At the RPBE level, P on the Si site at the (111) twin boundary in MnP-type NiSi (0.88 solute atoms per nm²) (remark: not checked against measurements) shows a segregation energy at the most favorable site relative to the corresponding bulk NiSi site, negative if segregating of -0.35 eV.
According to RPBE on r2SCAN geometries, Cr dissolved in TaN (tantalum mononitride) (#189) (rich limits set by the pure elements or spontaneous vacancies, ignoring other compounds) (remark: not checked against measurements; may not be converged with the cell's size; this route is in doubt) has an equilibrium activation energy for diffusion by the interstitial mechanism, relative to its most stable site (Ta-rich limit) of 6.99 eV and an equilibrium activation energy for diffusion by the interstitial mechanism, relative to its most stable site (N-rich limit) of 8.95 eV.
According to PBEsol (partly with r2SCAN force constants) + T-matrix and Boltzmann transport, a Be_C center in cubic diamond (carbon) (charge +1, 3 unpaired electrons, no free-carrier scattering, 1e20 defects/cm³) (remark: the same calculation in r2SCAN missed its lab check on dopants that give free carriers; leaves out scattering by the defect's spin or reorientation; from a small supercell, whose images affect the defect strongly) has a suppression of the phonon thermal conductivity at 300 K of 62 % and an extra thermal resistivity at T = 300 K of 0.70 m K/kW.
According to binary-encounter-Bethe (BEB) theory on G0W0 levels//ωB97X-D3(BJ), gaseous BeO (name: beryllium monoxide) (remark: not checked against measurements) has a total ionisation cross section σ_ion for 12 eV electrons of 0.438 Å², a total ionisation cross section σ_ion for 15 eV electrons of 1.22 Å², a total ionisation cross section σ_ion for 20 eV electrons of 2.23 Å², a total ionisation cross section σ_ion for 30 eV electrons of 3.42 Å², a total ionisation cross section σ_ion for 50 eV electrons of 4.35 Å² and a total ionisation cross section σ_ion for 70 eV electrons of 4.53 Å².
At the DFT (r2SCAN) level, F solute at the (20-21)[1-210] STGB in hcp Ru (substituting for Ru, 1.39 solute atoms per nm²) shows a minimum F-Ru distance of 2.11 Å, a Bader charge of the F solute of -0.70 e and a change in grain boundary normal expansion with respect to the clean boundary of -0.02 Å.
At the r2SCAN+rVV10 level, a 4-atom antimony nucleus on the clean TaC(100) surface (unreacted with the surface) (remark: this method missed its lab check) shows an energy of the heaped or upright form relative to the flat-lying form of 0.88 eV.
At the DFT (r2SCAN) level, O_i in a-In-Ga-Zn-O (In:Ga:Zn = 1:3:2) (at a site where it rests at charge 0 as a peroxide ion, with O bonded to Ga at 1.94 Å, Ga at 2.12 Å, and O bonded to Zn at 2.02 Å, Ga at 2.16 Å, Zn at 2.19 Å) (remark: a learned potential made the glass; not checked against measurements, and a related check on crystals missed; a single hole may be bound too weakly; one site in one model; a lower form of another sort isn't counted) shows a (0/-1) charge transition level below the CBM of 1.53 eV, a (-1/-2) charge transition level below the CBM of 1.55 eV, a (0/-1) charge transition level above the VBM of 0.09 eV and a (-1/-2) charge transition level above the VBM of 0.08 eV.
At the HSE06//r2SCAN+rVV10 level, SiO2(0001) α-quartz surface bearing 9.7 F atoms per square nanometre, after each of 1.4 O atoms per square nanometre was swapped for 2 F atoms (1.44 nm² cell) shows a surface-modification-induced change in vacuum level relative to the electrostatic potential at the slab center of 0.01 eV.
According to LC-ωPBE-D3(BJ)/SMD//B3LYP-D4, the bond-cleaving attack of HF, accompanied by AcOH, on the Si–N bond of the Si3N4 cluster model Si(NH2)2(OH)-NHSiH3 in water (3 further explicit waters, etchant at 1 mol/L, its parts already together, associative path) (remark: this method missed its lab check) has a ΔG‡(TS1) vs. separated reactants (Si–F formation, 25 °C) of -3.7 kJ mol⁻¹.
At the transition-state theory on rev-vdW-DF2//r2SCAN+rVV10 level, the etch step F2(g) → F (on a further Si) + F (on the site's own Si), with the surface's Ge-Si and Si-Ge parted (the first reaction of F2 near the Si-Si back bond of (*Ge)(*Si)SiF2; once the site has reacted with 1 F2) on (2×1) Si0.5Ge0.5(100) with one fluorine atom chemisorbed on each atom of the surface dimers (at a site with one Si that starts bonded to F at 1.59, F at 1.59, Si at 2.34 and Ge at 2.38 Å, 1.22 nm² cell) (remark: r2SCAN+rVV10 missed its lab check on barriers; another bond may react more easily; one random arrangement of the alloy; the saddle may be that of another motion) shows a log10 of the reaction rate per free site in s⁻¹ from the gas phase at 1 Torr and 25 °C of 4.5, a log10 of the reaction rate per free site in s⁻¹ from the gas phase at 1 Torr and 250 °C of 4.0 and a log10 of the reaction rate per free site in s⁻¹ from the gas phase at 1 Torr and 600 °C of 4.0.
At the LAK ΔSCF on r2SCAN geometries level, a Si atom (bonded to 2 O at 1.66 to 1.76 Å, 1 N at 1.93 Å and 1 Ti at 2.56 Å; 2.9 Å from the defect's centre; 2.0 Å into the amorphous SiO2 from the electrode's outer plane) at H on O's site (2.0 Å into the amorphous SiO2 from the electrode's outer plane) in a stack of amorphous SiO2 between TiN(001) electrodes with 1.7 more O per nm² (remark: atoms' shifts narrowly missed their lab check; one small model of the interface; the oxide's binding energies are probably too high) shows a Si 2p BE (vs. EF, calibrated to one measured line) of 101.73 eV.
At the r2SCAN+rVV10 level, an N atom (in C9H17N2Zr; bonded to 2 C and Zr) of the adsorbed product of the step O-H* + ZrCp(NMe2)3 → O-Zr(C5H5)(NMe2)2* + HNMe2 on hydroxylated bixbyite In2O3(111), with 3.4 bridging OH per nm² (coverage 0.56 per nm²) (remark: the product may have lower forms) shows a shortest N-C bond distance of 1.47 Å, a longest N–C bond length of 1.48 Å, a r(N-Zr) of 2.16 Å and a z coordinate relative to the highest non-hydrogen atom of the slab without adsorbate of 1.2 Å.
At the transition-state theory on r2SCAN+rVV10 with RPBE's prefactor level, a single Al adatom at a close-packed step of fcc Co(100) (remark: this method missed its lab check on barriers) shows a single-path rate of adatom descent at the step via the hopping mechanism at 25 °C of 66 s⁻¹, a single-path rate of adatom descent at the step via the hopping mechanism at 100 °C of 11000 s⁻¹, a single-path rate of adatom descent at the step via the hopping mechanism at 250 °C of 3.4e+06 s⁻¹ and a single-path rate of adatom descent at the step via the hopping mechanism at 400 °C of 8.3e+07 s⁻¹.
According to RPBE//rev-vdW-DF2, SiF2I2(ads) → SiFI2(ads) + F(ads) on HfSi(210) (Si termination, b < c < a setting) (remark: it probably has a faster way to split) has a transition-state energy referenced to the vapour-phase reactant of 0.06 eV.
According to r2SCAN with HSE06 band edges, interstitial Cl in MgZnO2 (Pmc21) (an ordered alloy) (remark: a lower state may be missing; a charge may not be stable; the guest may have taken a host atom's site; such peaks were too low in GaN) has a PL band maximum ħω_max for radiative capture of a VBM hole in charge state -1 of 1.68 eV.
At the level of a mean-field microkinetic model on optB88-vdW//rev-vdW-DF2 (worse than guessing on published processes), thermal ALD, Cu(hfac)2 → Si2H6, Cu on Cu(111) (doses: 10 Pa for 2 s then 100 Pa for 10 s, with 5 s purges, hfac: hexafluoroacetylacetonate) (remark: this model missed its lab check; the precursor already loosens a ligand as it lands; the model has no sink for the precursor's carbon, so any that stays limits growth; no growth of Cu, with solid C favoured; that may be false, as this functional puts deposition too far uphill) shows a net Cu GPC at 200 °C of 0.00 atoms/nm², a net Cu GPC at 300 °C of 0.00 atoms/nm² and a net Cu GPC at 400 °C of 0.00 atoms/nm².
At the r2SCAN+rVV10 level, a single Ru adatom on bare rutile TiO2(110) (remark: this method missed its lab check on barriers; the search for paths was incomplete; the adatom is metastable, as it's lower once it enters or rearranges the surface; assumes that the spin changes freely along the path; depends on the slab's thickness) shows a lowest hopping diffusion barrier of 0.263 eV.
According to rev-vdW-DF2, the cyclo[C(CH3)N(CH3)SiN(CH3)] surface species on nickel (111) has a shortest adsorbate-to-substrate C–Ni bond distance of 2.00 Å, a shortest adsorbate-to-substrate N–Ni bond distance of 1.97 Å, a shortest adsorbate-to-substrate Si–Ni bond distance of 2.22 Å, a d(C–C) in the adsorbate of 1.51 Å, a maximum C-N bond length within the adsorbate of 1.47 Å and a r(N–Si) within the adsorbate of 1.88 Å.
According to B3LYP-D4/C-PCM with no outer waters, [Au(C2H3N3)2]⁺ in aqueous solution (linear, singlet, ligand bound by 2 ring N, protonated at ring N ×2; ligand, in any protonation state: 1,2,4-triazole) has a gold–ring nitrogen bond length of 2.032 Å.
At the ωB97M-V/SMD//B3LYP-D4 with no outer waters level, aqueous [TeOCl(OH)2(H2O)]⁻ (distorted square pyramidal, singlet) shows an E_HOMO of -9.218 eV, an E_LUMO (possibly a diffuse state) of 0.649 eV, a Gibbs energy of solvation in a continuum solvent of -333.2 kJ mol⁻¹ and a molecular dipole moment referenced to the center of mass of 11.95 D.
At the r2SCAN on HSE06 geometries level, Zr_Hf–Nb_Hf in m-hafnium dioxide (charge 0, spin 1/2, about C1 symmetry, nucleus: Zr with 7 O at 2.04 to 2.27 Å, part of the defect, 3.92 Å from the atom with the most spin) (remark: hardly checked against measurements for such a metal; the isotropic part is numerically unsure by about 3 MHz; the isotropic part lacks core polarization; in a test radical the isotropic part was over 25% off the all-electron value) shows an a_iso(⁹¹Zr) of -0.20 MHz.
According to hybrid DFT (HSE06), Mo on Al's site in α-Al2O3 (R-3c) (net spin 3 μB at charge 0 and 2 μB at charge -1) (remark: the carrier changes its orbital on the way; such barriers missed their lab check, and real ones can be far lower) has an activation barrier for capture of an electron at charge 0, Marcus model of 0.02 eV.
At the HISS level, a Se_O center in monoclinic zirconium oxide (#14) (on the O site with 4 Zr neighbours at a mean 2.21 Å, net spin 0 μB at charge +4 and 1 μB at charge +3, in a metastable form at charge +3) (remark: it has rearranged away from the named sites; one charge is never the lowest (negative U); the carrier changes its orbital on the way; such barriers missed their lab check, and real ones can be far lower) shows an activation barrier for capture of an electron at charge +4, Marcus model of 0.03 eV.
At the optB88-vdW on rev-vdW-DF2 geometries level, an ordered monolayer of the thiol C6H6S (R-SH → RS* + H*, R = phenyl, H* on a surface anion) on bare tetragonal SrTiO3(001), TiO2-ended (remark: not checked against measurements; a small difference, which magnifies errors) shows a differential reaction energy per molecule from 2.20 to 3.30 molecules/nm² (negative = favorable) of -1.2 eV.
At the r2SCAN on HSE06 geometries level, Mg_Ga–Cl_O in beta-gallia (charge +1, spin 1/2, on the O site with 3 Ga at a mean 1.91 Å and the Ga site with 6 O at a mean 2.00 Å, about C1 symmetry, nucleus: O with 2 Ga at 1.82 Å and 1 Mg at 1.95 Å, 2.82 Å from the atom with the most spin) (remark: in a test radical the isotropic part was over 25% off the all-electron value) shows a ¹⁷O isotropic hyperfine coupling constant of -10.5 MHz and a uniaxial hyperfine constant b of the oxygen-17 nucleus (A∥ = a + 2b) of -10.7 MHz.
According to r2SCAN+rVV10, bare Au(100) following iodine adsorption, 8.9 × 10¹⁴ cm⁻² I added (1.34 nm² cell) (remark: a rebuilt layer, which a real surface needn't reach; from a provisional projection) has an avg. ICOHP (Au–Au back bonds, intact), before modification, surface Au binding 1 added I of -0.70 eV and an avg. ICOHP (Au–Au back bonds, intact), after modification, surface Au bound to 1 added I of -0.68 eV.
According to transition-state theory on r2SCAN+rVV10, a lone W atom adsorbed on Ta(110) with both in-plane lattice constants expanded by 3% (remark: not checked against measurements; the program warned about an electronic state) has a rate constant k_hop(25 °C) per path, easiest direction of 0.00035 s⁻¹, a rate constant k_hop(100 °C) per path, easiest direction of 0.54 s⁻¹, a rate constant k_hop(250 °C) per path, easiest direction of 2300 s⁻¹ and a rate constant k_hop(400 °C) per path, easiest direction of 240000 s⁻¹.
According to PBEsol on HSE06 geometries, a Li_Ga center in GaP (gallium(III) phosphide) (charge -1, spin 1/2, about C3v symmetry, nucleus: Ga with 4 P at 2.31 to 2.38 Å, 4.6 Å from the atom with the most spin, mean of 6 alike) (remark: the isotropic part lacks core polarization) has an A_iso(⁶⁹Ga) of -5.96 MHz and a b(⁶⁹Ga) (axial hf term, A∥ = a + 2b) of -0.28 MHz.
According to DFT (r2SCAN), an O atom (bonded to 3 Ga at 1.88 to 1.93 Å) in a-InGaO (In:Ga = 1:2) (defect-free, quenched sample 7) (remark: such values missed their lab check; a learned potential made the glass) has a C_Q(¹⁷O) of 6.42 MHz and a quadrupolar asymmetry of 0.26.
According to TASK, a Ge vacancy near the interface of SiO2 on Si0.5Ge0.5(001) strained to Si (9.0 Å into the Si0.5Ge0.5 from interface 2, at a site bonded to 2 Ge + 2 Si) (remark: one site in one model; a nearby site is lower; a lower state of another sort isn't counted; not converged with the cell's size; the same calculation in HSE06 missed its lab check) has an effective electron correlation energy, U_eff, of the defect in charge state 0 of 0.50 eV and an effective electron correlation energy, U_eff, of the defect in charge state -1 of 0.11 eV.
At the RPBE//rev-vdW-DF2 level, Mo((CH3)3CN)2(N(CH3)2)2 adsorbed on Mo(321) precovered with 5.4 Si per nm² (1.67 nm² cell) (remark: the same calculation in rev-vdW-DF2 missed its lab check on clean surfaces) shows an Ead (negative = bound) of 1.16 eV.
According to rev-vdW-DF2, an ordered monolayer of the carboxylic acid C12H22O2 (R-COOH → RCOO* + ½ H2, R = undec-10-enyl) on pristine (111) facet of Rh (5.36 molecules per nm², 1 per cell) (remark: not checked against measurements) has a reaction energy per molecule relative to the uncoated surface and gas-phase molecules (negative = favorable) of -1.61 eV, a ΔE_rxn per unit area (vs uncoated surface + gas, negative if exothermic) of -8.7 eV/nm² and a substrate workfunction (WF) before SAM deposition of 5.46 eV.